DFT results

CuCaSrP₂ (No. 36); r2SCAN meta-GGA; mass per unit volume 3.714 g/cm3; mean nearest-neighbor separation 2.601 Å; a-axis length 4.127 Å; lattice constant b 15.77 Å; unit-cell edge length c 6.958 Å; mean distance d_avg of the 4 nearest atoms from the Cu site 2.443 Å
Cu2STe (R3m); SevenNet-l3i5 (machine-learned potential); formation energy per atom -0.1 eV atom⁻¹
gamma′-Co₄N, biaxial ε∥ = +1.5%, (001) plane; SevenNet-l3i5 (machine-learned potential); mean atomic volume 10 Å³/atom
L10 PtV; HSE06 hybrid DFT; C13 145.6 GPa; C33 495.8 GPa; C44 166.1 GPa; Poisson's ratio νH in the Hill approximation 0.257; polycrystalline P-wave velocity 5.753 km s⁻¹; vt (polycrystal) 3.289 km s⁻¹
AlCsAsH (No. 156), biaxial ε∥ = +2.4%, (0001) plane; TM; calculated lowest direct bandgap 1.825 eV
Ga6BP6Sb (R3m); r2SCAN meta-GGA; mean atomic volume 20 Å³/atom
SrGe2P2 (R-3m), -0.75% uniaxial strain along [0001]; r2SCAN+rVV10; DOS within ~0.2 eV of EF 0.045 states/eV per atom; strain energy per atom 0.347 meV atom⁻¹; uniaxial stress (+ tensile, − compressive) -0.571 GPa
Mn₅MgSe₆ (No. 189); r2SCAN meta-GGA; mean atomic volume 24 Å³/atom
Cu₅NiRh₂ (No. 12); v2-sregTM; net magnetic moment μ 0.1 μB per atom
C7H6N4Te3 (P-1); r2SCAN+D3(BJ); mean atomic volume 15 Å³/atom
Ge₄Si₅C₃ (No. 156), biaxial ε∥ = +0.8%, (0001) plane; GFN1-xTB (tight binding); mean atomic volume 17 Å³/atom
CSi5 (R32), +1% biaxial strain in the (0001) plane, other dimensions held; r2SCAN meta-GGA; strain energy per atom 3.133 meV atom⁻¹; average in-plane stress (σxx + σyy)/2 (tensile > 0) 3.058 GPa
LiNaB₂C₂ (No. 187), uniaxial strain ∥ [0001]: +1%; r2SCAN meta-GGA; mean transverse normal strain 0.001 %
WCdN₂ (No. 194); r2SCAN+SOC; mean atomic volume 11 Å³/atom
Be₃Hg₂S₄Se (No. 119); HSE03; calculated electronic band gap 2.2 eV
KFr₃Br₄ (No. 65), uniaxial strain ∥ [010]: -3%; PET-MAD-S 1.6 (machine-learned potential) (remark: doubtful: it relaxed to a cell whose proportions differ from the given one's by over 8%); strain energy per atom 3.451 meV atom⁻¹; uniaxial stress (+ tensile, − compressive) -0.826 GPa
RhCuCo₄Ti₂ (No. 123), at 2.5 GPa; DFT (PBEsol); a-axis length 3.627 Å; unit-cell edge length c 14.02 Å; mass per unit volume 8.963 g/cm3; mean nearest-neighbor separation 2.502 Å; d_min(Cu–first shell) 2.478 Å; maximum first-shell Cu–neighbour separation r_max 2.565 Å
Sc₂MgSiSe₆ (No. 148); DFT (PBEsol); hole effective mass mh* harmonically averaged over directions 0.189 mₑ; isotropic shear modulus μ (Hill approximation) 26.51 GPa; polycrystalline Young's modulus (Hill) 67.37 GPa; C11 77.13 GPa; C12 25.69 GPa
Al₃Ir₃Si (No. 166), using the Co₃Al₃Si cell parameters; optB86b-vdW; DOS within ~0.2 eV of EF 0.360 states/eV per atom
YHfNO2 (I212121), at 10 GPa; DFT (PBEsol); hole effective mass mh* harmonically averaged over directions 0.994 mₑ
MgHgO2 (Pmmn), on the lattice of MgCdO2; r2SCAN meta-GGA; DOS within ~0.2 eV of EF 0.053 states/eV per atom
Nb3WTi2C6 (P-3m1); PET-OMAD-S (machine-learned potential); mean atomic volume 11 Å³/atom
PbTl₂HgBr₄ (No. 12); DD-PBE0; calculated electronic band gap 2.7 eV
Hf₃S₅Te (No. 156), biaxial ε∥ = +1.2%, (0001) plane; rev-vdW-DF2; mean atomic volume 24 Å³/atom
ZnHgMg₂S₄ (No. 156); DFT (PBEsol); hole effective mass mh* harmonically averaged over directions 0.421 mₑ; isotropic shear modulus μ (Hill approximation) 19.46 GPa; polycrystalline Young's modulus (Hill) 52.88 GPa; C11 88.53 GPa; C12 50.51 GPa
CdAgCuSiSe₂Te₂ (No. 1); DFT (PBEsol); mean atomic volume 26 Å³/atom
Ni₄Pt₂PdFe (No. 115), at 6 GPa; DFT (PBEsol); volume change -2.443 %
SrBaP₂F₁₀ (No. 44); PET-MAD-S 1.6+D3(BJ) (machine-learned potential); mean atomic volume 16 Å³/atom
CuTeBiSe (No. 160); DFT (PBEsol) (remark: doubtful: the gap is so narrow that the bands may be inverted); electron effective mass 0.36 mₑ
MoW₂S₂Se₂Te₂ (No. 156), biaxial ε∥ = -3%, (0001) plane; HSE06+D3(BJ); calculated lowest direct bandgap 0.986 eV; median optical excitation energy 4.242 eV
Y2Ir2Co (Immm), at 10 GPa; N12; net magnetic moment μ 0.2 μB per atom
Mo₁₂NbTa (No. 148), biaxial ε∥ = +0.75%, (0001) plane; r2SCAN meta-GGA; a-axis length 11.94 Å; unit-cell edge length c 5.463 Å; mass per unit volume 10.53 g/cm3; mean nearest-neighbor separation 2.727 Å; d_min(Ta–first shell) 2.731 Å; maximum first-shell Ta–neighbour separation r_max 2.780 Å